Compound	Space group	System	Method	Remark	Result
Ga2O3 with an amorphous structure	-	O atom (bonded to 3 Ga at 1.89 to 1.99 Å), undefected host, quenched structure no. 7	LAK on r²SCAN geometries	such values missed their lab check; a learned potential made the glass	¹⁷O QCC (C_Q) 2.15 MHz
α-cristobalite SiO2(101) surface with 4.9 single silanol groups per nm²	-	band of the Si-O stretch of OH bonded to Si (the lower in wavenumber of 2 such; one mode per cell) at the reacting site after the step O-H* + Mo(NtBu)2(NMe2)2 → O-Mo(NtBu)2(NMe2)* + HNMe2, 1.6 nm² supercell	rev-vdW-DF2	not checked against measurements; the product may have lower forms	out-of-plane IR intensity per cell 38 km/mol
β-Si3N4	P63/m	Hf on Si's site, charge -2, no free-carrier scattering, averaged over directions	r²SCAN + T-matrix and Boltzmann transport	this method missed its lab check on dopants that give free carriers; the defect's scattering is probably a little low; this method makes the pure crystal's conductivity far too high	lattice thermal conductivity at 300 K for a defect concentration of 1 × 10¹⁷ cm⁻³ 203 W/(m K); lattice thermal conductivity at 300 K for a defect concentration of 1 × 10¹⁸ cm⁻³ 187 W/(m K); lattice heat conductivity for 1 × 10¹⁹ defects per cubic centimeter at 300 K 125 W/(m K); 300 K lattice thermal conductivity at a defect density of 1E20 cm-3 47.9 W/(m K)
selenium vacancy with an added chlorine atom near the interface of amorphous HfO2 on monolayer WSe2	-	within 1L WSe2, 1.6 Å away from interface no. 1	HSE06+D3(BJ)	one site in one model; this method missed its lab check	Fermi contact coupling of 183W at the atom carrying the most spin, charge state 0 -2.0 MHz
bare monoclinic HfO2(-111)	-	ordered monolayer of the phosphonic acid C6H2F5O3P (R-PO(OH)2 → RPO3H* + H*, R = pentafluorophenyl, H* on a surface anion)	r²SCAN+rVV10 on rev-vdW-DF2 geometries	not checked against measurements; a small difference, which magnifies errors; at one density or more, protons moved, so the layer isn't quite the equation's product	ΔE per added molecule (2.29 → 3.44 molecules/nm², ΔE < 0 favorable) -2.8 eV
Cu_i near the SiO2/Si(001) interface in model 2	-	2.7 Å into the Si from interface 1, bonded to 1 O + 6 Si at charge +1, bonded to 1 O + 1 Si at charge -1	TASK	one site in one model; shallow levels aren't counted; includes a wider rearrangement of the stack; its depth differs with its charge	stable charge state at the Si VBM 1 e; equilibrium charge state at E_F = E_C in Si -1 e
orthorhombic titanium disilicide	Cmcm, #63	diffusion of interstitial N, along [001], the fastest diffusion direction, p(NH3) = p(H2) = 1 bar, assuming a dilute solution and no compound formation	r²SCAN + harmonic transition-state theory	not checked against measurements; an unconverged hop may be higher	log10 permeability in atoms/(m·s) at 100 °C -15.5; log10 permeability in atoms/(m·s) at 400 °C 1.9; log10 permeability in atoms/(m·s) at 800 °C 10.2
gaseous MoMe(CO)	-	name: carbonyl(methyl)molybdenum	binary-encounter-Bethe (BEB) theory on G0W0 levels//ωB97X-D3(BJ)	not checked against measurements	total EI cross section (8 eV) 0.0180 Å²; total EI cross section (10 eV) 0.796 Å²; total EI cross section (12 eV) 1.92 Å²; total EI cross section (15 eV) 3.67 Å²; total EI cross section (20 eV) 6.42 Å²; total EI cross section (30 eV) 10.1 Å²
cubic Mo3Al	Pm-3n, #223	vacancy-mediated migration of Y, on the Mo sublattice, in a pair with one Mo vacancy	r²SCAN	-	Q_B(Y, TS) from Bader charge analysis 1.19 e; Y magnetic moment at the saddle point 0 μ_B; transition-state relaxation volume 9.7 Å^3; closest Y-Mo contact in the saddle-point configuration 2.57 Å; closest Y-Al contact in the saddle-point configuration 2.82 Å
clean TiN(100)	-	Cl atom (in CH3Cl2Si; bonded to Si, and to Ti of the surface; one of 2 alike) of reacted SiMeCl3 (split into CH3Cl2Si (on Ti) and Cl (on Ti)), at a coverage of 0.86/nm²	r²SCAN ΔSCF on r²SCAN+rVV10 geometries	not checked against measurements; other products may be lower	core-level Cl 2p3/2 binding-energy shift (relative to Cl bonded to Si in gaseous SiMeCl3, after adding the adsorbate-free surface's work function) -3.74 eV; initial-state part of the Cl 2p3/2 shift (relative to Cl bonded to Si in gaseous SiMeCl3, after adding the adsorbate-free surface's work function) -1.38 eV; final-state (screening) part of the Cl 2p3/2 shift (relative to Cl bonded to Si in gaseous SiMeCl3, after adding the adsorbate-free surface's work function) -2.36 eV
Hf0.5Zr0.5O2 (polar orthorhombic, No. 29) doped with Ca and Ta on 6.25% and 12.5% of the cation sites respectively	-	fully relaxed Hf13Zr13Ta4Ca2O64 supercell, one special quasi-random structure	LDA	not checked against measurements	unit-cell edge length a 5.199 Å; lattice constant b 4.990 Å; unit-cell parameter c 5.019 Å
clean Co(0001) single-crystal surface	-	ordered monolayer of the thiol C12H10S (R-SH → RS* + ½ H2, R = biphenyl-4-yl), coverage 3.17 molecules nm⁻², 1 per surface cell	optB88-vdW on rev-vdW-DF2 geometries	this kind of calculation missed its lab check; such changes were mostly too negative; noisy by about 0.05 eV	change in work function after coating (Δφ) -1.34 eV